DFT results

PBEsol gives the nickel cobalt silicide NiCoSi<sub>2</sub> in P2<sub>1</sub>, No. 4 (same cell size and shape as IrCoSi<sub>2</sub>) a calculated band gap of 0.00 eV. PBEsol gives Ga<sub>2</sub>AlB<sub>3</sub>N<sub>2</sub>Sb<sub>4</sub> in Cm, No. 8 (same cell size and shape as Ga<sub>2</sub>AlB<sub>3</sub>N<sub>2</sub>As<sub>4</sub>) a calculated band gap of 0.00 eV. B1WC predicts that BeZn<sub>5</sub>SSe<sub>5</sub> in Pm, No. 6 (at a pressure of 1 GPa) has a calculated band gap of 2.65 eV. optPBE-vdW gives the tungsten phosphide W<sub>2</sub>P<sub>3</sub> in P-6m2, No. 187 a calculated band gap of 0.00 eV. r2SCAN+D4 gives the potassium copper carbide KCuC<sub>2</sub> in P4<sub>2</sub>/mmc, No. 131 a calculated band gap of 1.96 eV. HSE06 predicts that ordered Na<sub>0.5</sub>Cs<sub>0.5</sub>BaCl<sub>3</sub> in R3, No. 146 has a calculated band gap of 6.39 eV. PBEsol0 gives the magnesium lead sulfide Mg<sub>2</sub>Pb<sub>3</sub>S<sub>5</sub> in R-3m, No. 166 (+1% uniaxial deformation along [1-100]) a calculated band gap of 1.19 eV. PBEsol predicts that intermetallic YAu in P6<sub>3</sub>/mmc, No. 194 has a calculated band gap of 0.00 eV. LC-ωPBE gives the silver titanium fluoride Ag<sub>3</sub>TiF<sub>7</sub> in Cm, No. 8 a calculated band gap of 9.73 eV. HSEsol gives BaTa<sub>2</sub>O<sub>6</sub> (barium metatantalate) in P4/mmm, No. 123 a calculated band gap of 3.49 eV. Experimentally, BaTa2O6 (orthorhombic) has a band gap of 4.1 eV. HSE06 gives ordered Sn<sub>0.25</sub>Si<sub>0.75</sub> in P2/m, No. 10 a calculated band gap of 0.61 eV. HSE06 gives Cs2TiBr5I in I4mm (-0.5% biaxial strain in the (110) plane) a calculated band gap of 2.31 eV.